DFT results

Compound & System & Functional & Remark & Result \\
\hline
clean Si(001)-(2×1) under +3.0% biaxial strain & reaction SiH2Cl2(g) → SiHCl2* + H* (dissociative adsorption) at the two atoms of one dimer (bare Si and bare Si), 2.51 nm² slab cell & transition-state theory on rev-vdW-DF2//r2SCAN+rVV10 & r2SCAN+rVV10 missed its lab check on barriers & lg(k/s⁻¹), adsorbed state → TS, at 800 °C 10.5; lg(k/s⁻¹), adsorbed state → TS, at 1000 °C 10.7 \\
α-cristobalite SiO2(101) with 4.9 single silanols per nm² & reaction Sn-O-H* + HfCl4 → Sn-O-HfCl3* + HCl (next cycle's ligand exchange; following O-H* + SnCl4 → O-SnCl3* + HCl and then O-SnCl3* + H2O → O-SnCl2(OH)* + HCl and then O-SnCl2(OH)* + H2O → O-SnCl(OH)2* + HCl and then O-SnCl(OH)2* + H2O → O-Sn(OH)3* + HCl; the grafted Sn is bonded to one O and one OH of the surface), 1.63 nm² cell & transition-state theory on ωB97M-V//r2SCAN+rVV10 & r2SCAN+rVV10 missed its lab check on barriers; a lower path may exist; the products lie above the transition state & lg(k/s⁻¹), adsorbed state → TS, at 100 °C 0.8; lg(k/s⁻¹), adsorbed state → TS, at 200 °C 3.5; lg(k/s⁻¹), adsorbed state → TS, at 300 °C 5.3; lg(k/s⁻¹), adsorbed state → TS, at 400 °C 6.5 \\
β-Si$_3$N$_4$ (0001) surface with NH$_2$ and NH densities of 6.0 and 6.0 nm⁻², respectively & reaction N-H* + SiH3(NSi2H6) → N-SiH2(NSi2H6)* + H2 (first ligand exchange), 1.50 nm² slab cell & transition-state theory on ωB97M-V//r2SCAN+rVV10 & r2SCAN+rVV10 missed its lab check on barriers & lg(k/s⁻¹), adsorbed state → TS, at 300 °C -0.8; lg(k/s⁻¹), adsorbed state → TS, at 400 °C 0.9 \\
clean Si$_{0.5}$Ge$_{0.5}$(001)-(2×1) & reaction AsH3(g) → AsH2* + H* (dissociative adsorption) at the two atoms of one dimer (bare Si and bare Si), 2.46 nm² slab cell & transition-state theory on r2SCAN+rVV10 & this method missed its lab check on barriers; one random arrangement of the alloy & lg(k/s⁻¹), adsorbed state → TS, at 1000 °C 10.0 \\
Co(0001) with 1.2 Br per nm² on its terrace & etch step *Co + *Br → CoBr(g) (the Co is an adatom, and takes Br from the terrace), 0.84 nm² cell & transition-state theory on rev-vdW-DF2//r2SCAN+rVV10 & not checked against measurements; the products lie above the transition state & log10 of the rate coefficient for barrier crossing in s⁻¹ at 25 °C 7.6; log10 of the rate coefficient for barrier crossing in s⁻¹ at 250 °C 9.7; log10 of the rate coefficient for barrier crossing in s⁻¹ at 600 °C 10.8 \\
H-precovered 4H-SiC(000-1) surface with bilayer steps, bare only where the reaction needs open sites & reaction SiCl4(g) → SiCl3* + Cl* (dissociative adsorption) at two neighbouring atoms of a step's edge (bare Si and bare Si), 2.62 nm² slab cell & transition-state theory on rev-vdW-DF2//r2SCAN+rVV10 & r2SCAN+rVV10 missed its lab check on barriers; a spin crossing wasn't calculated; its electronic state is in doubt & lg(k/s⁻¹), adsorbed state → TS, at 1100 °C 11.9 \\
hydroxylated m-ZrO$_2$(001), OH_br density = 7.5 nm⁻² (br = bridging) & reaction O-H* + Ti(OiPr)4 → O-Ti(OiPr)3* + iPrOH (first ligand exchange), 1.07 nm² slab cell & transition-state theory on r2SCAN+rVV10 & this method missed its lab check on barriers; crowded by its periodic images; the products lie above the transition state & lg(k/s⁻¹), adsorbed state → TS, at 100 °C 10.9; lg(k/s⁻¹), adsorbed state → TS, at 200 °C 11.2; lg(k/s⁻¹), adsorbed state → TS, at 300 °C 11.4; lg(k/s⁻¹), adsorbed state → TS, at 400 °C 11.5 \\
Pt(111) with 0.9 F per nm² on its terrace & etch step *PtF + *F → PtF2(g) (the Pt is an adatom, and takes F from the terrace), 1.07 nm² cell & transition-state theory on rev-vdW-DF2//r2SCAN+rVV10 & not checked against measurements; its electronic state is in doubt; the products lie above the transition state & log10 of the rate coefficient for barrier crossing in s⁻¹ at 25 °C 8.4; log10 of the rate coefficient for barrier crossing in s⁻¹ at 250 °C 10.0; log10 of the rate coefficient for barrier crossing in s⁻¹ at 600 °C 10.9 \\
AlN(10-10) with NH$_2$ on every surface Al and H on every surface N, one per atom & reaction N-AlEt2* + N2H4 → N-AlEt(NHNH2)* + C2H6 (co-reactant's ligand exchange; following N-H* + AlEt3 → N-AlEt2* + C2H6; the grafted Al is bonded to one N and one NH2 of the surface), 0.93 nm² slab cell & transition-state theory on r2SCAN+rVV10 & this method missed its lab check on barriers & lg(k/s⁻¹), adsorbed state → TS, at 100 °C -4.7; lg(k/s⁻¹), adsorbed state → TS, at 200 °C -1.1; lg(k/s⁻¹), adsorbed state → TS, at 300 °C 1.2; lg(k/s⁻¹), adsorbed state → TS, at 400 °C 2.9 \\
otherwise H-covered Ge(001)-2×1, strained by +1.5% in its plane & reaction Cl* + H* → HCl(g) (recombinative desorption; both atoms leave one Ge atom) with both atoms from the first of two neighbouring top atoms that aren't dimerised (GeH-Cl and GeH-H), 2.64 nm² cell & transition-state theory on rev-vdW-DF2//r2SCAN+rVV10 & r2SCAN+rVV10 missed its lab check on barriers & log10 of the rate coefficient for crossing the barrier, in s⁻¹, at 300 °C -0.4; log10 of the rate coefficient for crossing the barrier, in s⁻¹, at 400 °C 1.7; log10 of the rate coefficient for crossing the barrier, in s⁻¹, at 500 °C 3.3 \\
clean 2×1-reconstructed Si(001) surface with one As impurity just beneath the reaction site & reaction SiH3CH3(g) → SiH2CH3* + H* (dissociative adsorption) at the two atoms of one dimer (bare Si and bare Si), 2.36 nm² slab cell & transition-state theory on r2SCAN+rVV10 & this method missed its lab check on barriers; its electronic state is in doubt & lg(k/s⁻¹), adsorbed state → TS, at 400 °C 9.6; lg(k/s⁻¹), adsorbed state → TS, at 600 °C 10.2; lg(k/s⁻¹), adsorbed state → TS, at 800 °C 10.6; lg(k/s⁻¹), adsorbed state → TS, at 1000 °C 10.9 \\
Ta(110) with 0.8 F/nm² on the terrace & etch step *TaOF2 + *F → TaOF3(g) (the Ta is an adatom, and takes F from the terrace), lateral cell area of 1.23 nm² & transition-state theory on r2SCAN+rVV10 & not checked against measurements; a higher saddle may lie on the way; its electronic state is in doubt; the products lie above the transition state & log10 of the rate coefficient for barrier crossing in s⁻¹ at 25 °C 0.8; log10 of the rate coefficient for barrier crossing in s⁻¹ at 250 °C 5.8; log10 of the rate coefficient for barrier crossing in s⁻¹ at 600 °C 8.5 \\
Cu(100) with 1.0 Cl/nm² on the terrace & etch step *Cu + *Cl → CuCl(g) (the Cu is an adatom, and takes Cl from the terrace), lateral cell area of 1.01 nm² & transition-state theory on r2SCAN+rVV10 & not checked against measurements; a higher saddle may lie on the way; the products lie above the transition state & log10 of the rate coefficient for barrier crossing in s⁻¹ at 25 °C 8.9; log10 of the rate coefficient for barrier crossing in s⁻¹ at 250 °C 10.6; log10 of the rate coefficient for barrier crossing in s⁻¹ at 600 °C 11.5 \\
otherwise clean GaN(10-10), with one Al atom in the nearest like top site that isn't bonded to the site & reaction CH3* + H* → CH4(g) (recombinative desorption) at two bonded surface atoms (Ga-CH3 and N-H), 1.32 nm² slab cell & transition-state theory on r2SCAN+rVV10 & this method missed its lab check on barriers & log10 of the rate coefficient for crossing the barrier, in s⁻¹, at 700 °C 1.4; log10 of the rate coefficient for crossing the barrier, in s⁻¹, at 900 °C 3.4; log10 of the rate coefficient for crossing the barrier, in s⁻¹, at 1100 °C 4.9 \\
H-terminated Si(001)-(2×1) with one subsurface P atom directly below the reaction site & reaction H* + H* → H2(g) (recombinative desorption) at the two atoms of one dimer (Si-H and Si-H), 2.36 nm² slab cell & transition-state theory on HSE06-D3(BJ)//r2SCAN+rVV10 & r2SCAN+rVV10 missed its lab check on barriers; its electronic state is in doubt & log10 of the rate coefficient for crossing the barrier, in s⁻¹, at 400 °C -2.9; log10 of the rate coefficient for crossing the barrier, in s⁻¹, at 600 °C 1.0; log10 of the rate coefficient for crossing the barrier, in s⁻¹, at 800 °C 3.5; log10 of the rate coefficient for crossing the barrier, in s⁻¹, at 1000 °C 5.2 \\
Re(0001) with 3.8 O/nm² on the terrace & etch step *ReO + *O → ReO2(g) (the Re is an adatom, and takes O from the terrace), lateral cell area of 1.05 nm² & transition-state theory on r2SCAN+rVV10 & not checked against measurements; the products lie above the transition state & log10 of the rate coefficient for barrier crossing in s⁻¹ at 25 °C 0.9; log10 of the rate coefficient for barrier crossing in s⁻¹ at 250 °C 5.8; log10 of the rate coefficient for barrier crossing in s⁻¹ at 600 °C 8.4 \\
otherwise hydrogen-covered GaN(0001) surface & reaction CH3* + H* → CH4(g) (recombinative desorption) at two neighbouring top atoms (In-CH3 and Ga-H), three out of four top-layer atoms carry H, 1.05 nm² simulation cell & transition-state theory on RPBE//r2SCAN+rVV10 & r2SCAN+rVV10 missed its lab check on barriers & log10 of the rate coefficient for crossing the barrier, in s⁻¹, at 700 °C 0.4; log10 of the rate coefficient for crossing the barrier, in s⁻¹, at 900 °C 2.6; log10 of the rate coefficient for crossing the barrier, in s⁻¹, at 1100 °C 4.1 \\
fluorinated α-Al2O3(0001), with 10.2 F per nm² & ligand transfer F* + Hacac → acac* + HF, which hands acac to a top Al atom (originally bonded to 2 O and 2 F), 1.37 nm² cell & transition-state theory on r2SCAN+rVV10 & this method missed its lab check on barriers; the starting site has a lower form & log10 of the rate coefficient in s⁻¹ for crossing the activation barrier from the adsorbed state, 150 °C 4.9; log10 of the rate coefficient in s⁻¹ for crossing the activation barrier from the adsorbed state, 250 °C 6.3; log10 of the rate coefficient in s⁻¹ for crossing the activation barrier from the adsorbed state, 350 °C 7.3 \\
Ru(0001) with 1.0 Cl/nm² on the terrace & etch step *RuO2 + *Cl → RuO2Cl(g) (the Ru is an adatom, and takes Cl from the terrace), lateral cell area of 1.01 nm² & transition-state theory on r2SCAN+rVV10 & not checked against measurements; a structure isn't fully relaxed; the products lie above the transition state & log10 of the barrier-crossing rate constant in s⁻¹ from the initial state, 25 °C -4.7; log10 of the barrier-crossing rate constant in s⁻¹ from the initial state, 250 °C 3.2; log10 of the barrier-crossing rate constant in s⁻¹ from the initial state, 600 °C 7.4 \\
2×1 reconstruction of the clean Si(001) surface & reaction In (second layer) + Si (top layer) → In (top layer) + Si (second layer) (direct exchange between the top two layers; the two bonded atoms swap places directly, with no adatom or vacancy to help), 2.36 nm² slab cell & transition-state theory on r2SCAN+rVV10 & not checked against measurements; the surface rearranged as it relaxed & log10 of the rate coefficient for crossing the barrier, in s⁻¹, at 400 °C 5.5; log10 of the rate coefficient for crossing the barrier, in s⁻¹, at 600 °C 7.3; log10 of the rate coefficient for crossing the barrier, in s⁻¹, at 800 °C 8.5; log10 of the rate coefficient for crossing the barrier, in s⁻¹, at 1000 °C 9.2 \\
clean 2×1-reconstructed Si(001) surface with one Ga atom at the nearest like surface site to which the reaction site is not bonded & reaction Si2H6(g) → Si2H5* + H* (dissociative adsorption) at the two atoms of one dimer (bare Si and bare Si), 2.36 nm² slab cell & transition-state theory on r2SCAN+rVV10 & this method missed its lab check on barriers & lg(k/s⁻¹), adsorbed state → TS, at 800 °C 10.7; lg(k/s⁻¹), adsorbed state → TS, at 1000 °C 10.8 \\
H-covered Si(001)-2×1 with unrebonded SB steps & reaction Cl(g) + H* → HCl(g) (abstraction by a radical) at a surface Si atom at a step's edge, 4.73 nm² cell & transition-state theory on rev-vdW-DF2//r2SCAN+rVV10 & r2SCAN+rVV10 missed its lab check on barriers; a barrierless path may exist; an electron probably moves on adsorption; other bonds change too; the surface has already gained unpaired spins & lg(k/s⁻¹), adsorbed state → TS, at 400 °C 7.9; lg(k/s⁻¹), adsorbed state → TS, at 600 °C 9.4; lg(k/s⁻¹), adsorbed state → TS, at 800 °C 10.3; lg(k/s⁻¹), adsorbed state → TS, at 1000 °C 10.9 \\
OH-covered a-InGaZnO$_4$ with 6.9 OH nm⁻² & reaction O-H* + SiH3(NiPr2) → O-SiH3* + HNiPr2 (first ligand exchange), 1.16 nm² slab cell & transition-state theory on HSE06-D3(BJ)//r2SCAN+rVV10 & r2SCAN+rVV10 missed its lab check on barriers; a higher saddle may lie on the way; one patch of a glass that a learned potential made & lg(k/s⁻¹), adsorbed state → TS, at 100 °C 3.2; lg(k/s⁻¹), adsorbed state → TS, at 200 °C 5.1; lg(k/s⁻¹), adsorbed state → TS, at 300 °C 6.4; lg(k/s⁻¹), adsorbed state → TS, at 400 °C 7.2 \\
bare rutile SnO2(110) & reaction HfCl4 → HfCl3* + Cl* (dissociative adsorption), 1.29 nm² slab cell & transition-state theory on rev-vdW-DF2//r2SCAN+rVV10 & r2SCAN+rVV10 missed its lab check on barriers; sensitive to the slab's thickness; the saddle may be that of another motion & lg(k/s⁻¹), adsorbed state → TS, at 100 °C 8.1; lg(k/s⁻¹), adsorbed state → TS, at 200 °C 9.2; lg(k/s⁻¹), adsorbed state → TS, at 300 °C 9.9; lg(k/s⁻¹), adsorbed state → TS, at 400 °C 10.4 \\
hydroxylated wurtzite ZnO(0001) with 5.6×10¹⁴ cm⁻² bridging OH groups & reaction O-H* + SiH3(NiPr2) → O-SiH3* + HNiPr2 (first ligand exchange), 1.08 nm² slab cell & transition-state theory on r2SCAN+rVV10 & this method missed its lab check on barriers; a barrierless path may exist; other bonds change too; the polar slab has an unscreened field; the products lie above the transition state & lg(k/s⁻¹), adsorbed state → TS, at 100 °C 9.3; lg(k/s⁻¹), adsorbed state → TS, at 200 °C 10.1; lg(k/s⁻¹), adsorbed state → TS, at 300 °C 10.5; lg(k/s⁻¹), adsorbed state → TS, at 400 °C 10.9 \\
Si(001)-(2×1), otherwise clean, 1 subsurface Sb atom under the site & reaction H* + H* → H2(g) (recombinative desorption) at the two atoms of one dimer (Si-H and Si-H), 2.36 nm² slab cell & transition-state theory on HSE06-D3(BJ)//r2SCAN+rVV10 & r2SCAN+rVV10 missed its lab check on barriers; a lower path may exist & log10 of the rate coefficient for crossing the barrier, in s⁻¹, at 400 °C -5.3; log10 of the rate coefficient for crossing the barrier, in s⁻¹, at 600 °C -1.0; log10 of the rate coefficient for crossing the barrier, in s⁻¹, at 800 °C 1.7; log10 of the rate coefficient for crossing the barrier, in s⁻¹, at 1000 °C 3.6 \\